PBEsol gives Te on the Sb site in GaAl5As5Sb [P3m1] (1 out of 4) (remark: doubtful) a substitution energy of -0.05 eV.

HSE06 predicts that Bi on the S site (site 4 of 4) in Cd4HgS4Se [P1] (1 out of 12) (remark: doubtful: it includes the strain energy of another functional's geometry) has a substitution energy of 2.59 eV.

r²SCAN gives F on the O site in YAsO [Cm] (1 out of 10) (remark: doubtful: it includes the strain energy of another functional's geometry) a substitution energy of -0.02 eV.

r²SCAN gives Au substituting for Ga in α-AgGaO2 [R-3m] (1 in 7) a substitution energy of 6.38 eV.